Simulation summary

Q: What does HISS give for Co on Hf's site in monoclinic HfO2 (space group P21/c) (net spin 5 μB at charge 0 and 4 μB at charge -1) (remark: the same atoms are lower as another defect)?
A: The mass-weighted displacement ΔQ between the charge states (0/-1) is 3.57 amu^½ Å and the largest displacement of an atom between the charge states (0/-1) is 0.26 Å.

Q: What does HSE06 give for the Pt_Si–Na_i pair in diamond cubic silicon (space group Fd-3m) (total magnetic moment 1 μB for q = 0 and 0 μB for q = -1) (remark: the spin is unsure)?
A: The mass-weighted displacement ΔQ between the charge states (0/-1) is 1.87 amu^½ Å and the largest displacement of an atom between the charge states (0/-1) is 0.11 Å.

Task: estimate the DD-r2SCAN result for the point defect Hg_Si in low quartz (silica) (overall spin moment 1 μB when the defect charge is -1, 0 μB when it is -2, metastable arrangement when it is -2).
Answer: mass-weighted displacement ΔQ between the charge states (-1/-2) 4.43 amu^½ Å and largest displacement of an atom between the charge states (-1/-2) 0.27 Å

Q: What does HSE06 give for the point defect Cu_Si in 4H-silicon carbide (hexagonal Si site, spin moment 2 μB in charge state +1 and 3 μB in charge state 0) (remark: the spin is unsure)?
A: The mass-weighted displacement ΔQ between the charge states (+1/0) is 0.58 amu^½ Å and the largest displacement of an atom between the charge states (+1/0) is 0.04 Å.